* CsLaCdTe3 in Cmcm: HSE06+D3 calculated direct band gap 2.39 eV, calculated fundamental gap including spin–orbit effects 2.00 eV, density ρ 5.73 g/cm3, energy relative to competing phases -4 meV per atom [experimental value: density = 5.404 g/cm³ (orthorhombic, calculated from X-ray cell)]
* anti-Ruddlesden–Popper Ba4As2O in I4/mmm: HSE06 calculated direct band gap 1.23 eV
* Sc3BO6 in Cmc2_1: HSE06+D3 calculated direct band gap 5.68 eV, density ρ 4.09 g/cm3, energy relative to competing phases 40 meV per atom
* ilmenite-type zinc metatitanate in R-3: HSEsol calculated direct band gap 4.86 eV, density ρ 5.34 g/cm3, energy relative to competing phases 13 meV per atom [experimental value: band gap = 3.1 eV, density = 5.16 g/cm³]
* barium fluorosilicate (BaSiF6) in F-43m: HSE06 calculated direct band gap 10.10 eV, calculated fundamental gap including spin–orbit effects 10.09 eV
* SrErAgSe3 in Cmcm: HSE06 (remark: 4f levels left out) calculated direct band gap 2.39 eV
* Ba2ZnP2 in Ibam: HSE06 calculated direct band gap 1.43 eV, calculated fundamental gap including spin–orbit effects 1.26 eV
* Al8GeO14 in Pmc21: HSE06 calculated direct band gap 3.87 eV